Calculated properties

Within DFT-r2SCAN, Li2InAlSe4 (I-4) is found to have a formation energy of -1.16 eV/atom.
In₂Pt₆N (Fm3̄m, No. 225) was studied in DFT-r2SCAN, where its formation energy equals 0.03 eV/atom.
Within vdW-DF2, IrMo₂ (I4/mmm, No. 139) is found to have a formation energy of -0.11 eV/atom.
Within DFT-PBEsol, AgAuZr₄ (P4/mmm, No. 123) is found to have a formation energy of -0.28 eV/atom.
Within DFT-PBEsol, Cu₂S₃ (Fdd2, No. 43) is found to have a formation energy of -0.09 eV/atom.
WNiF₆ (R3̄, No. 148) was studied in BEEF-vdW, where its formation energy equals -2.23 eV/atom.
Within DFT-PBEsol, Mg₂Ge₂P₃Sb (C2, No. 5) is found to have a formation energy of -0.21 eV/atom.
Within DFT-r2SCAN, In₃Rh₂Zr₃ (P6̄2m, No. 189) is found to have a formation energy of -0.70 eV/atom.
Fe7Co (R-3m) was studied in SevenNet-l3i5 (machine-learned potential), where its formation energy equals -0.05 eV/atom.
Al₂Mg₆La (P4/mmm, No. 123) was studied in DFT-PBEsol, where its formation energy equals -0.13 eV/atom.
RhCuNa₂Cl₆ (R3, No. 146) was studied in DFT-PBEsol, where its formation energy equals -1.10 eV/atom.
Within DFT-HSE06, TaCo2In (Fm-3m) is found to have a formation energy of -0.22 eV/atom.
LuYRu2Si2 (P4mm) was studied in r2SCAN+SOC, where its formation energy equals -0.89 eV/atom.
Within MS-PBEl, CuPd₂Pt (Cmmm, No. 65) is found to have a formation energy of -0.11 eV/atom.
Within PBEsol+D3(BJ), BiAuSrBa (F4̄3m, No. 216) is found to have a formation energy of -0.91 eV/atom.
Within DFT (LDA), GaAlPSb (Pmc21) is found to have a formation energy of -0.29 eV/atom.
Within MACE-MPA-0 (machine-learned potential), Au₂AgPd₃O₆ (P2/m, No. 10) is found to have a formation energy of -0.41 eV/atom.
Sr₂CN₂F₂ (P3̄m1, No. 164) was studied in DFT-r2SCAN, where its formation energy equals -2.39 eV/atom.
Within DFT-PBEsol, Al₅Rh₄Ta (P4/mmm, No. 123) is found to have a formation energy of -0.91 eV/atom.
BSeF (R3m, No. 160) was studied in r2SCAN+D3(BJ), where its formation energy equals -1.39 eV/atom.
Sr4S3O (C2/m) was studied in DFT-r2SCAN, where its formation energy equals -2.39 eV/atom.
Within DFT (LDA), Ba₂NF (R3̄m, No. 166) is found to have a formation energy of -2.00 eV/atom.
Within DFT-HSE06, ZnW₆Si (Pm3̄, No. 200) is found to have a formation energy of 0.07 eV/atom.
In₂NiSc₃ (P4/mmm, No. 123) was studied in r2SCAN+rVV10, where its formation energy equals -0.55 eV/atom.
Pd₂LuBaP₂ (P3̄m1, No. 164) was studied in DFT-PBEsol, where its formation energy equals -1.14 eV/atom.
Within PET-OMat-S (machine-learned potential), ZnHgYLa (F4̄3m, No. 216) is found to have a formation energy of -0.39 eV/atom.
PtNb₄ (R3̄m, No. 166) was studied in PET-OMat-S (machine-learned potential), where its formation energy equals -0.20 eV/atom.
Sn₄AuPd (P4/mmm, No. 123) was studied in SCAN, where its formation energy equals -0.27 eV/atom.
Within vdW-DF2, Ga₂La₄Si₃Ge₃ (C2, No. 5) is found to have a formation energy of -0.53 eV/atom.
Within optB88-vdW, AuN₂Te (P1̄, No. 2) is found to have a formation energy of -0.03 eV/atom.
Within r2SCAN+rVV10, Sn₃Te (P4/mmm, No. 123) is found to have a formation energy of -0.07 eV/atom.
Within PET-MAD-S 1.6 (machine-learned potential), TlPF6 (R-3m) is found to have a formation energy of -2.73 eV/atom.